- ferromagnetic Ni(100) with subsurface interstitial Si, areal silicon concentration 1.8 nm⁻², lowest-energy configuration with the atom 2.15–4.3 Å below the surface: RPBE on rescaled rev-vdW-DF2 geometries (remark: the same calculation in rev-vdW-DF2 missed its lab check on pure metals; metastable, as a structure with a displaced host atom lies over 1 eV lower) absorption energy (Si taken from solid Si, negative if exothermic) 1.72 eV, energy with respect to surface-adsorbed Si 2.83 eV
- subsurface interstitial F in stepped Rh(211), areal fluorine concentration 1.4 nm⁻², lowest-energy configuration with the atom 2.15–4.3 Å below the surface: RPBE on rescaled rev-vdW-DF2 geometries (remark: the same calculation in rev-vdW-DF2 missed its lab check on pure metals; metastable, as a structure with a displaced host atom lies lower) F absorption energy relative to gas-phase HF − ½ H2 (negative = exothermic) 5.21 eV, energy with respect to surface-adsorbed F 5.50 eV